| Crystal | Space group | System | Functional | Remark | Substitution energy [eV] |
|---|---|---|---|---|---|
| Ge1 S2 | Fdd2 | Sn substitutional on S (site 1 of 3), substitution level 1/24 | GGA-PBEsol | doubtful: it relaxed to a cell whose proportions differ from the given one's by over 8% | 1.07 |
| Ba2LaTaO6 | R-3 | Cd substituting for La, 1 in 4 | PET-OMat-S (machine-learned potential) | - | 6.14 |
| Al4 Ni3 Rh1 | P4/mmm | Mn substitutional on Ni (site 1 of 2), substitution level 1/12 | optB88-vdW | doubtful: it includes the strain energy of another functional's geometry | 0.79 |
| Fe1 V3 | Pm-3n | Cr substitutional on Fe, substitution level 1/8 | HSE | - | 0.60 |
| Sn2Ge3 | C2/m | In substituting for Ge (site 2 of 3), 1 in 18 | PET-MAD-S 1.6 (machine-learned potential) | - | -0.13 |
| As1 Pd2 Pt1 Sr1 | C2/m | Ca substitutional on Sr, substitution level 1/6 | HSE | - | 0.03 |
| Ga1 In5 P1 Sb5 | Cm | Cd substitutional on In (site 1 of 5), substitution level 1/15 | PET-OMat-S+D3(BJ) (machine-learned potential) | - | 0.35 |
| Au2 Ba4 O8 Sr1 | I4/mmm | Na substitutional on Ba, substitution level 1/12 | r²SCAN | - | 3.74 |
| Hf3 Se6 Te4 Zr2 | P3m1 | vanadium substitutional on Zr (site 1 of 2), substitution level 1/6 | rVV10 | - | 2.17 |
| τ-MnAl | - | Bi substitutional on Mn, substitution level 1/16 | PET-OMat-S (machine-learned potential) | - | 3.67 |
| LaNi4B | P6/mmm | Ga substituting for B, 1 in 6 | PET-OMAD-S (machine-learned potential) | - | 0.97 |
| B4PAs2Sb | R3m | C substituting for B (next to 4 As), 1 in 16 | BEEF-vdW | - | 2.74 |
| Cu2 O4 Zn1 | R3m | Al substitutional on Zn (6-fold site), substitution level 1/4 | r²SCAN | doubtful | -5.30 |
| CuBS2 | I-42d | Bi substituting for Cu, 1 in 8 | SOGGA11 | - | 4.80 |
| cubic TiAl₃ | - | Ag substitutional on Ti, substitution level 1/8 | HSE | doubtful: it includes the strain energy of another functional's geometry | 2.14 |
| Co1 Sn2 | I4/mcm | Pd substitutional on Co, substitution level 1/8 | HSE | doubtful: it includes the strain energy of another functional's geometry | -1.55 |